First-principles data

Sr₂PtCu [P6₃/mmc]
functional: HSE06 hybrid DFT
calculated E_gap: 0.0 eV

CsYbSe₂ [P6₃/mmc]
functional: HSE06 hybrid DFT
electron band mass: 0.44 m_e